Simulation summary

Compound & Space group & Case & Theory & Remark & Result \\
\hline
Mo₄GeSn₃ & P-6m2 & - & DFT-HSE06 & - & lowest optical phonon frequency at Γ (imaginary shown as negative) 75.34 1/cm \\
InGa₃P₃As & R3m & - & DFT-HSE06 & - & lowest optical phonon frequency at Γ (imaginary shown as negative) 48.15 1/cm \\
K₂CdBr₂Cl₂ & C2/m & -2.25% biaxial strain in (001), no Poisson relaxation & DFT-r2SCAN & - & lowest optical phonon frequency at Γ (imaginary shown as negative) 56.83 1/cm \\
Hf₂BTe & R-3m & - & HSE12s & - & lowest optical phonon frequency at Γ (imaginary shown as negative) 114.4 1/cm \\
Zr3S2Se4 & R3 & at 0.5 GPa & r2SCAN+D3(BJ) & - & lowest optical phonon frequency at Γ (imaginary shown as negative) 66.79 1/cm \\
ZrNbZn & I4mm & - & DFT-PBEsol & - & lowest optical phonon frequency at Γ (imaginary shown as negative) 118.0 1/cm \\
ZrSe₅ & Cmcm & ε_[001] = -0.8%, uniaxial & PET-OMAD-S+D3(BJ) (machine-learned potential) & - & lowest optical phonon frequency at Γ (imaginary shown as negative) 32.07 1/cm \\
Cs2HgCl & Cmcm & - & DFT-r2SCAN & - & lowest optical phonon frequency at Γ (imaginary shown as negative) 15.10 1/cm \\
InGaAlN₃ & Pmm2 & - & DFT-PBEsol & - & lowest optical phonon frequency at Γ (imaginary shown as negative) 81.99 1/cm \\
HfV₂C₂ & Immm & - & DFT-HSE06 & - & lowest optical phonon frequency at Γ (imaginary shown as negative) 160.2 1/cm \\
Zn₂SeTe & P3m1 & 1 GPa & DFT-r2SCAN & - & lowest optical phonon frequency at Γ (imaginary shown as negative) 28.62 1/cm \\
NaCeSe2 & R-3m & - & MACE-MPA-0 (machine-learned potential) & - & lowest optical phonon frequency at Γ (imaginary shown as negative) 104.7 1/cm \\
Ta₅Re & P4/mmm & - & DFT-r2SCAN & - & lowest optical phonon frequency at Γ (imaginary shown as negative) 77.78 1/cm \\
InPbSb & P63mc & - & PET-MAD-S 1.6 (machine-learned potential) & - & lowest optical phonon frequency at Γ (imaginary shown as negative) 31.41 1/cm \\
LaPtZn & P6₃/mmc & - & DFT-PBEsol & - & lowest optical phonon frequency at Γ (imaginary shown as negative) 62.04 1/cm \\
ScPt2Si2 & C2/m & - & DFT-PBEsol & - & lowest optical phonon frequency at Γ (imaginary shown as negative) 91.72 1/cm; λe-ph 0.328; electron mean free path (EMFP) at 300 K 9.594 nm \\
divanadium hydride (V₂H) & C222 & - & PET-OMAD-S (machine-learned potential) & - & lowest optical phonon frequency at Γ (imaginary shown as negative) 102.8 1/cm \\
Sr2Ag2SeTeF2 & P4mm & - & AM05 & - & lowest optical phonon frequency at Γ (imaginary shown as negative) 60.75 1/cm \\
PbSi₃CGe₃ & Pmm2 & - & MACE-MPA-0 (machine-learned potential) & - & lowest optical phonon frequency at Γ (imaginary shown as negative) 52.96 1/cm \\
CdGeSe₂ & P4/mmm & - & vdW-DF2 & - & lowest optical phonon frequency at Γ (imaginary shown as negative) -121.1 1/cm \\
H₄SnAs₂F₂ & C2/m & - & HSE06+D3(BJ) & - & lowest optical phonon frequency at Γ (imaginary shown as negative) 49.22 1/cm \\
CdMg₃SeTe₃ & P3m1 & - & DFT-HSE06 & - & lowest optical phonon frequency at Γ (imaginary shown as negative) 28.49 1/cm \\
WFe3Si2 & P4/mmm & - & SevenNet-0 (machine-learned potential) & doubtful: it relaxed to a cell whose proportions differ from the given one's by over 8% & lowest optical phonon frequency at Γ (imaginary shown as negative) 98.85 1/cm \\
Cs2LiInCl6 & P-3m1 & - & PET-OMat-S (machine-learned potential) & - & lowest optical phonon frequency at Γ (imaginary shown as negative) 27.76 1/cm \\